Simulation summary

When gaseous Ta(O)H (name: hydridooxotantalum) is calculated with binary-encounter-Bethe (BEB) theory on Hartree-Fock orbitals with an ωB97M-V threshold (remark: not checked against measurements; a ground state's spin is unsure), the total electron ionization cross section at 8 eV is 0.0154 Å² and the total electron ionization cross section at 10 eV is 0.407 Å².
When gaseous MnCp(CO)(CNMe) (name: carbonyl(cyclopentadienyl)(methyl isocyanide)manganese) is calculated with PBE0-D3(BJ)//ωB97X-D3(BJ) (remark: the singlet is spin-contaminated, so the true gap may differ much; a ground state's spin is unsure), the singlet–triplet electronic energy gap (E_S − E_T) is 0.38 eV.
When the gas-phase ligand exchange Ti(CH3)2Cp2 + SiH2Cl2 → Ti(CH3)Cp2Cl + SiH2ClCH3 is calculated with transition-state theory with Eckart tunneling on ωB97M-V//ωB97X-D3(BJ) (remark: not checked against measurements; part of the path wasn't followed, so the barrier may be higher), the log10 per-collision reaction probability (HPL, 100 °C) is -13.5, the log10 per-collision reaction probability (HPL, 200 °C) is -12.0, the log10 per-collision reaction probability (HPL, 300 °C) is -11.0 and the log10 per-collision reaction probability (HPL, 400 °C) is -10.3.
When an O atom (neighbours Zn at 1.90 Å (which has 4 O), Zn at 2.02 Å (4 O), Zn at 2.04 Å (4 O), In at 2.07 Å (5 O); 2.38 Å from the defect) at an O vacancy (charge +2; the missing O was bonded to 2 In and 2 Zn; nearest metals Zn at 2.3 Å, Zn at 2.4 Å, In at 2.5 Å, In at 2.6 Å and Zn at 2.9 Å) in indium zinc oxide (amorphous, 1 In per 3 Zn) is calculated with LAK with a full core hole on r²SCAN geometries (remark: such values missed their lab check; a learned potential made the glass), the O K-edge XAS onset shift vs. the same atom in the defect-free structure is -0.17 eV and the E_centroid(with defect) − E_centroid(without defect) for the same atom's O K-edge absorption is 0.15 eV.
When the W_Hf-La_Hf complex in monoclinic hafnium(IV) oxide (space group #14) (charge -1, spin 1, about C1 symmetry, nucleus: Hf with 7 O at 2.04 to 2.24 Å, 3.38 Å from the atom with the most spin) is calculated with HSE06, the spin density integrated over the atom's Voronoi cell is 0.006 electrons and the d-orbital spin population in the atom's PAW sphere is 0.005 electrons.
We ran LAK with a full core hole on r²SCAN geometries on an O atom (neighbours Ga at 1.85 Å (which has 4 O), Ga at 1.87 Å (4 O), In at 2.19 Å (6 O)) in indium gallium oxide (amorphous, 1 In per 5 Ga) (defect-free, melt-quenched sample 5, broadened by 1 eV, energy scale aligned to the experimental peak of ZnO) (remark: such values missed their lab check; a learned potential made the glass) and found that its onset energy of the oxygen K-edge NEXAFS spectrum at the 0.25 Mb level is 532.62 eV, its absorption-weighted mean photon energy ⟨E⟩ at the O K edge from 528 to 548 eV is 538.21 eV, its O K-edge XAS peak position (1st of 3 peaks) is 534.3 eV, its hν at the 2nd of 3 O K-edge absorption maxima is 537.5 eV and its energy of the 3rd of 3 peaks in the O K-edge XAS spectrum is 544.4 eV.
We ran r2SCAN on F_i defect in amorphous In-Zn oxide, cation ratio In:Zn = 1:5 (site where it relaxes to a fluoride ion in the -1 charge state, d(F–Zn) = 2.12, 2.15, 2.19 Å, E_F = E_C, μ_F = ½E(F2)) (remark: a learned potential made the glass; not checked against measurements; one site in one model) and found that its energy required to form the defect in charge state -1 is -3.03 eV.
When rock-salt MgO with 2 Al on Mg sites and 2 N on O sites in a 16-formula-unit supercell (lowest arrangement found, stress-free, space group Fmmm, pseudocubic axes a ≤ b ≤ c, single domain at 0 K and fixed strain) is calculated with PBEsol (remark: the same calculation in r2SCAN+rVV10 missed its lab check; r2SCAN+rVV10 misses the rise in permittivity seen in real (Be,Mg)O films), the smallest eigenvalue of the static dielectric tensor is 12.4, the second-largest principal static dielectric constant is 13.0 and the largest principal component of the total (electronic + ionic) static dielectric tensor is 13.3.
We ran r2SCAN on brittle cleavage along a (0001) sheet of Ga solutes occupying Ru lattice sites in Ru (elemental ruthenium) (space group #194) (Γ_Ga = 3.95 nm⁻² (1 per 4 primitive 2D cells), cell charge q = 0, cleaved between atomic planes spaced by 2.13 Å) (remark: not checked against measurements; r2SCAN probably overstates the clean faces' magnetism) and found that its change in unrelaxed cleavage energy per Ga atom with respect to the pristine crystal is -1.43 eV, its ideal cleavage strength (rigid separation) is 34.1 GPa and its relative shift of the maximum traction from the pure-crystal value is -13.9 %.
When an ordered monolayer of the carboxylic acid C12H24O3 (R-COOH → RCOO* + H*, R = 11-hydroxyundecyl, H* on a surface anion) on uncoated rutile-phase SnO2(110) (packing density 4.66 molecules/nm², 2 per supercell) is calculated with rev-vdW-DF2 (remark: this kind of calculation missed its lab check; sensitive to the slab's thickness; such changes were mostly too negative; not every molecule is bonded to the surface; protons moved, so the layer isn't quite the equation's product), the Φ_coated − Φ_uncoated (step in E_vac at zero band bending) is -1.90 eV.
We ran r²SCAN + transition-state theory on H_i defect in amorphous In-Y oxide, cation ratio In:Y = 5:1 (site mean) (remark: a learned potential made the glass; not checked against measurements; leaves out hops that are too fast for the theory, which lowers the mean) and found that its log10 of the proton hop rate (s⁻¹) to another O, lowest-barrier hop, charge state +1, 400 °C is 8.2.
We ran harmonic transition-state theory on r²SCAN+rVV10//rev-vdW-DF2 on the reaction AlH(iPr-amd)* → AlH* + iPr-amd* on Al-terminated Ni2Al3(10-11) (iPr-amd: N,N'-diisopropylacetamidinate) (remark: the same calculation in rev-vdW-DF2 missed its lab check on barriers) and found that its log10(k_f/s⁻¹) at 200 °C is -2.1, its log10(k_f/s⁻¹) at 300 °C is 0.6, its log10(k_f/s⁻¹) at 400 °C is 2.5 and its log₁₀(k_−1/s⁻¹), reverse step, per site with θ = 1 for each reacting adsorbate, T = 300 °C is -1.9.
We ran HISS on regular Si-Si bond + N, near the SiO2/Si0.5Ge0.5(001) interface (Si0.5Ge0.5 strained to Si) (at a depth of 1.6 Å in the Si0.5Ge0.5 from interface 1) (remark: one site in one model; one charge is only metastable; the defect moves or rebonds away from this site; its rebonding leaves an atom further out short of a bond; the same calculation in HSE06 missed its lab check) and found that its Fermi level position above the Si0.5Ge0.5 VBM where the stable charge state changes between +1 and 0 is 1.00 eV.
When the gas-phase dissociative ionization e⁻ + SbCl2(NEtMe) → SbCl(NEtMe) + Cl⁺ + 2 e⁻ is calculated with ωB97M-V//ωB97X-D3(BJ) (remark: not checked against measurements), the thermodynamic threshold energy at 0 K is 16.48 eV.
When the intermediate in the aqueous oxidation of the Si-Ge bond of Si(OH)F2-GeH3 (a cluster model of SiGe) by peracetic acid (3 further explicit waters, etchant at 1 mol/L, multistep oxidation; at this point: adduct) is calculated with ωB97M-V/SMD//B3LYP-D4, the Wiberg bond index (WBI) for the Si-Ge bond to the departing group is 0.83, the IAO charge on the central Si atom is 1.65 e and the charge of the departing Ge atom in the intrinsic atomic orbital basis is 0.12 e.
We ran r²SCAN+rVV10 on aluminum-doped Hf0.75Zr0.25O2 in the polar Pca2_1 phase, Al on 6.25% of cation sites with compensating V_O on 1.56% of O sites (0 GPa, Hf23Zr7Al2O63 quasirandom supercell, single configuration) and found that its direction-averaged clamped-strain static permittivity is 23.8, its long-axis (a) static dielectric constant, strain-clamped is 19.5, its constant-strain static dielectric constant, b-axis component is 24.1 and its static dielectric constant along the polar c axis at fixed strain is 27.7.
When the band of the bend of CH bonded to two C (the 7th highest in wavenumber of 7 such; one mode per cell) at the reacting site after the step Si-H* + CoCp2 → Si-C5H5* + CoH(C5H5) on Si(100)-(2×1):H with one H bonded to each Si of every dimer (cell area 1.2 nm²) is calculated with PBEsol (remark: not checked against measurements; the product may have lower forms; rough, from few k-points), the infrared intensity per cell, sum of the two in-plane polarizations is 0.9 km/mol.
We ran LC-ωPBE-D3(BJ)/SMD//B3LYP-D4 on acid hydrolysis of the Si-C bond of SiF3-CH2OH by H3O⁺ in water (cluster model of an as-deposited or plasma-treated low-k film) (3 added explicit waters, c(etchant) = 1 mol/L, along the associative path) (remark: this method missed its lab check; probably too high, as the hydronium must stay beside the bond) and found that its maximum Gibbs energy rise from the reactants or any minimum to a later transition state at 25 °C is 166.6 kJ mol⁻¹ and its log10(k_Eyring/s⁻¹) per bond at 25 °C with 1 mol/L etchant is -16.4.
When gaseous AlCl2(OH) (name: dichloro(hydroxo)aluminium) is calculated with G0W0@ωB97X-D3(BJ)//ωB97X-D3(BJ), the binding energy of occupied level 1, counted from the highest, with levels of like energy grouped is 12.1 eV.
We ran rev-vdW-DF2 on Co(CO)(NO)* → Co(NO)* + CO* on O-precovered (11.0 nm⁻²) Al/Co-terminated CoAl(110) (surface cell area 0.91 nm²) (remark: this method missed its lab check on clean surfaces' barriers; the surface itself rearranges; the program warned about an electronic state) and found that its activation energy (E_a) relative to the adsorbed reactant state is 0.52 eV.
When TiCl4* → TiCl3* + Cl* on Ti-precovered, Al-terminated Al3Ti(110) (17.9 Ti/nm²) (surface cell area 1.4 nm²) is calculated with harmonic transition-state theory on rev-vdW-DF2 (remark: this method missed its lab check on clean surfaces' barriers; the surface itself rearranges; may be too fast, as any rise to the separated fragments isn't counted), the log10 of the reactive uptake coefficient per gas-surface collision at T = 300 °C is 0.0.
When a Ga vacancy with added 2 H near the interface of Al2O3 on GaN(0001) (0.8 Å into the GaN from interface 1, the Ga face, (0001), of GaN against Al2O3) is calculated with HSE06 (remark: one site in one model; this method missed its lab check), the isotropic 14N hyperfine parameter at the most spin-polarized atom in charge state +3 is 21.2 MHz.
We ran PBEsol on HSE06 geometries on a Si dangling bond (backed by two O and one Si) (charge 0; spin moment 1 μB; 1.4 Å into the amorphous SiO2 from the interface; nearest its centre are Si at 0.0 Å, O at 1.6 Å and O at 1.7 Å) in a stack of SiO2 on Si(111) (remark: atoms' shifts narrowly missed their lab check; one small model of the interface) and found that its defect-induced initial-state O 1s core-level shift for one atom 3.3 Å from the defect center is 0.06 eV, its defect-induced initial-state O 1s core-level shift for one atom 3.6 Å from the defect center is 0.03 eV, its defect-induced initial-state O 1s core-level shift for one atom 3.7 Å from the defect center is 0.03 eV, its defect-induced initial-state Si 2p core-level shift for one atom 3.7 Å from the defect center is 0.02 eV, its defect-induced initial-state Si 2p core-level shift for one atom 3.8 Å from the defect center is 0.01 eV and its defect-induced O 1s XPS binding energy shift in the initial-state approximation, averaged over 3 atoms located 3.9 Å from the center of the defect is 0.02 eV.
When an O atom (bonded to 1 In, 2 Ga and 1 Zn at 1.89 to 2.13 Å) in amorphous In-Ga-Zn-O (In:Ga:Zn = 3:2:1) (quenched structure 8, no defects) is calculated with HSE06 on r²SCAN geometries (remark: such values missed their lab check; a learned potential made the glass), the NQCC C_Q for ¹⁷O is -2.77 MHz.
When interstitial H near the interface of SiO2 on the polar faces of Al0.25Ga0.75N (1.5 Å into the amorphous SiO2 from interface 1, the metal face, (0001), of Al0.25Ga0.75N against SiO2, bonded to 1 O at charge +1, bonded to 1 Ga at charge -1) is calculated with HSE06 (remark: one site in one model; shallow levels aren't counted), the preferred charge state in the p-type limit (Fermi level at the Al0.25Ga0.75N VBM) is 1 e and the stable defect charge state at E_F = E_C of Al0.25Ga0.75N is -1 e.
We ran LC-ωPBE-D3(BJ)/SMD//B3LYP-D4 on Hf-N scission by HF2⁻ at an oxidized Hf nitride surface (aqueous, cluster model HfF3-NHHf(OH)3) (with 3 extra explicit water molecules and 1 M etchant, route where the new group first attaches to the metal) (remark: this method missed its lab check; includes the metal's uptake of water; the metal may hold too few waters; forms with a further bridge, which can be much lower, were left out) and found that its Gibbs free energy of the reactant complex relative to the separated reactants at 25 °C is -168.8 kJ mol⁻¹, its G(TS1) − G(separated reactants) for Hf–F formation at 25 °C is -144.8 kJ mol⁻¹, its Gibbs energy change at 25 °C from the separated reactants to the first intermediate (bond uncleaved, metal bearing a new group other than water) is -236.0 kJ mol⁻¹, its G(TS2) − G(separated reactants) for the Hf–F bond-forming and H-transfer step at 25 °C is -208.1 kJ mol⁻¹, its Gibbs energy of the 2nd intermediate with respect to the infinitely separated reactants at 25 °C (bond retained, new group other than water coordinated to the metal) is -272.3 kJ mol⁻¹ and its ΔG‡ for Hf-N bond cleavage via TS3 measured from the separated reactants at 25 °C is -200.0 kJ mol⁻¹.
We ran r²SCAN on HSE06 geometries on the P_Si-N_O complex in zircon (ZrSiO4) (charge +1, spin 1/2, about Cs symmetry, nucleus: O with 1 Si at 1.63 Å and 2 Zr at 2.12 to 2.32 Å, 2.82 Å from the atom with the most spin, mean of 2 alike) (remark: the sign means little, as η is near 1) and found that its electric quadrupole interaction constant eQV_zz/h of O-17 is -2.53 MHz.
When a surface Y atom (bonded to 5 O, and to F of the adsorbate; 1.2 Å below the adsorbate-free surface's top heavy atom) beside reacted hexafluoroacetylacetone (enol) (split into C5HF6O2 (on Y) and H (on O)) on bare bixbyite Y2O3(111) (coverage 0.52 per nm²) is calculated with PBEsol ΔSCF on r²SCAN+rVV10 geometries (remark: its lab check passed, but had no case like this; other products may be lower; less sure for a transition metal in a compound), the Y 3d5/2 CLS relative to the substrate component is 0.21 eV.
We ran r2SCAN on a Zn atom (bonded to 4 O; 3.70 Å from the defect) at interstitial H (charge +1; as a hydroxyl; nearest metals Zn at 2.4 Å, Ga at 2.4 Å, Ga at 2.6 Å, Zn at 2.6 Å and Ga at 2.8 Å) in gallium zinc oxide (amorphous, 2 Ga per 1 Zn) (remark: such values missed their lab check; a learned potential made the glass; includes a lasting rearrangement of the glass; the sign means little, as η is near 1) and found that its ⁶⁷Zn C_Q is 22.5 MHz and its quadrupolar asymmetry parameter η_Q is 0.92.
We ran r²SCAN on HSE06 geometries on the Ni_C defect in diamond (carbon) (charge -2, spin 1, about C3v symmetry, nucleus: C with 3 C at 1.48 to 1.50 Å and 1 Ni at 1.78 Å, 1.78 Å from the atom with the most spin, mean of 3 alike) (remark: in a test radical the isotropic part was over 25% off the all-electron value) and found that its ¹³C isotropic hyperfine parameter a_iso is 17.7 MHz and its b(¹³C) (where A∥ = a + 2b) is 11.9 MHz.
When C on Si's site next to Hf on Si's site in beta-Si3N4 (space group P63/m) (charge -1, spin 1/2, about Cs symmetry, nucleus: Hf with 5 N at 2.01 to 2.30 Å, part of the defect, 2.97 Å from the atom with the most spin) is calculated with PBEsol on HSE06 geometries (remark: the isotropic part lacks core polarization), the Hf-177 isotropic HFCC is 49.7 MHz and the ¹⁷⁷Hf dipolar HFC A_dip (A∥ = A_iso + 2A_dip) is -1.07 MHz.
We ran optB88-vdW//rev-vdW-DF2 on cyclo[CH2CH2CH2CHCH]* → cyclo[CH2CH2CHCHCH]* + H* on Rh(100) (remark: the same calculation in rev-vdW-DF2 missed its lab check) and found that its activation energy (E_a) relative to the adsorbed reactant state is 0.29 eV and its apparent activation energy relative to the gas-phase reactant is -1.22 eV.